We ran DFT-r2SCAN on Ge incorporated on the Sn sublattice in stannite-type Cu₂HgS₄Sn (1 of 4 replaced) and found that its ΔE_sub is 0.12 eV.
When the (100) surface of Zr2In (space group C2/m) (11.5 Å film) is calculated with DFT-PBEsol, the γ_surf is 1.51 J m⁻².
We ran SevenNet-0+D3(BJ) (machine-learned potential) on ZnAl2SiAs4 (space group I-42m) and found that its c44 is 34.07 GPa, its polycrystalline Poisson's ratio ν (Hill average) is 0.333, its longitudinal sound velocity vl (polycrystalline) is 5.011 km/s, its transverse sound velocity vt of the polycrystalline aggregate is 2.509 km/s and its θD from elastic constants is 297.9 K.
When the (101̄0) As₃Ga₄In₂Sb₃ surface (space group P31m) (film thickness 6.4 Å) is calculated with DFT-r2SCAN, the γ_surf is 0.53 J m⁻².